Computed values

Task: estimate the r2SCAN+rVV10 result for CuZn3Al2 in P63/mmc.
Answer: formation energy per atom -0.02 eV per atom

Q: What does DFT-r2SCAN give for CHf2N4 (10-11) in P-3m1, trigonal?
A: The adsorption energy of intact H2 (r²SCAN) is -0.13 eV.

Task: estimate the DFT-r2SCAN result for Hf7Al3B20 in P6/mmm.
Answer: formation energy per atom -0.73 eV per atom

Q: What does learned potential, on a structure that it relaxed and DFT didn't give for IrPt (001) in P4/nmm, tetragonal (slab: large)?
A: The MLIP adsorption energy of H2O at the MLIP-relaxed geometry, without DFT relaxation is -0.32 eV, the MLIP adsorption energy of NH3 at the MLIP-relaxed geometry, without DFT relaxation is -0.96 eV and the ΔE_ads(H2O) − ΔE_ads(NH3) predicted by a machine-learning force field (MLFF) on a structure relaxed by the MLFF rather than DFT is 0.64 eV.